CuPt-ordered In2PAs (No. 160) by PBEsol => volume per atom 27 Å^3/atom
hexagonal ZrHfN2 (No. 187), N-site C (C(N)), 25% C doping by TPSS => density of electronic states g(E) within roughly 0.4 eV on either side of the Fermi level 0.260 states/eV per atom
orthorhombic In2ScY3N6 (No. 47), neutral native N interstitial (N(i)), 24-atom simulation cell, with respect to the elemental phases by PET-OMat-S+D3(BJ) (machine-learned potential) => defect formation energy 1.4 eV
trigonal Mo3WS4Se4 (No. 156), Se-site P (P(Se)) (site 4 of 4), 25% P doping by PBE+D3(BJ) => unit-cell parameter a 3.207 angstrom, unit cell dimension c 24.42 angstrom, average nearest-neighbor distance at the 3-coordinate dopant site 2.403 angstrom, ΔV_atom/V_atom -1.953 %
orthorhombic AlCuMn2 (No. 47) by WC => density of electronic states g(E) within roughly 0.2 eV on either side of the Fermi level 0.812 states/eV per atom, average band velocity magnitude at E_F 3.132 10⁵ m/s, electron spin polarization in an energy window around E_F -30.01 %, maximum atom-resolved spin moment 2.583 μB
trigonal Zr2HfS6 (No. 164), (11-20) facet, thickness t = 4.7 Å by r2SCAN => avg. NN distance r_NN 2.481 angstrom, film thickness (nucleus to nucleus) 2.742 angstrom, shortest nearest-neighbor distance 2.469 angstrom
bct C (No. 139), neutral native C interstitial (C(i)), 32-atom host supercell by PBE => computed largest energy gap near the Fermi level 0.533 eV, computed energy separation between the highest filled and lowest empty states 0.526 eV [expt.: undoped C (phase not stated): band gap 5.33 eV (insulating carbon (diamond))]
monoclinic Al4GaAs3Sb2 (No. 8) by r2SCAN => unit-cell parameter a 7.193 angstrom, lattice parameter b 20.75 angstrom, unit cell dimension c 4.151 angstrom
monoclinic MoReS2Se2 (No. 12), two-dimensional crystal, 1-layer slab by optB86b-vdW (remark: doubtful: it includes the strain energy of another functional's geometry) => formation energy from the elements -0.5 eV per atom
trigonal Ga2In2SSe3 (No. 156), In-site Pd (Pd(In)) (next to 1 Ga and 3 Se), 1 in every 8 substituted by PBE (remark: doubtful: it includes the strain energy of another functional's geometry) => substitution energy 1.7 eV
trigonal Bi2YLi3 (No. 164), (10-10) facet, thickness t = 4.0 Å by PET-OMAD-S (machine-learned potential) => specific surface energy 0.9 J m-2
monoclinic Zr2O2TeS (No. 4) by LDA => reciprocal of the direction-averaged inverse hole effective mass 0.581 mₑ, mixing enthalpy with respect to P213 ZrOS and P213 ZrOTe 30.42 meV/atom
Sn4Se3S5, sheet by LDA (remark: doubtful) => E_vac − E_CBM 5.5 eV
NbTa3S8, S-site Cl (Cl(S)) (next to 1 Nb and 2 Ta) in a sheet, 1 in every 24 substituted by r2SCAN (remark: doubtful) => work function 6.0 eV
orthorhombic VTi2ZrHfN5 (No. 44) by PBEsol => avg. distance from Hf to its 6 NNs 2.178 angstrom
rhombohedral W4Ti (No. 166) by PET-OMat-S (machine-learned potential) (remark: without LO-TO splitting) => highest-frequency Γ mode without LO–TO splitting 277 cm^-1
monoclinic K6Si2O7 (No. 14), O-site N (N(O)) (site 3 of 4), 1 in every 14 substituted by r2SCAN => computed largest energy gap near the Fermi level 1.964 eV, computed energy separation between the highest filled and lowest empty states 1.406 eV
tetragonal ZnS (No. 136), neutral S vacancy (V(S)), S-rich case, periodic cell with 32 atoms by PBEsol => defect formation energy 3.5 eV
trigonal Pb3SeTe2 (No. 164) by PET-MAD-S 1.6 (machine-learned potential) => formation energy from the elements -0.6 eV per atom
MoC, (11-20) film, about 7 Å thick by r2SCAN => work function 4.2 eV
orthorhombic Nb3TaN4 (No. 42), N-site B (B(N)) (next to 4 Nb and 2 Ta), 8.33% B doping by PBEsol => unit-cell parameter a 5.715 angstrom, lattice parameter b 5.898 angstrom, unit cell dimension c 10.21 angstrom, average nearest-neighbor distance at the 6-coordinate dopant site 2.232 angstrom, ΔV_atom/V_atom 1.135 %
LiMnO2 (P2/c), Co substituting for Mn, 1 in 8 by PBEsol => unit-cell parameter a 2.777 angstrom, lattice parameter b 5.692 angstrom, unit cell dimension c 5.235 angstrom, average nearest-neighbor distance at the 4-coordinate dopant site 1.912 angstrom, ΔV_atom/V_atom -2.200 %
ZrCuSiAs (P4/nmm), (100) surface, 9.1 Å film by PBEsol => work function 4.6 eV
AuAg (R-3m), Zn substituting for Au, 6.25% Zn by PBE => unit-cell parameter a 2.934 angstrom, unit cell dimension c 14.39 angstrom, average nearest-neighbor distance at the 12-coordinate dopant site 2.900 angstrom, ΔV_atom/V_atom -0.366 %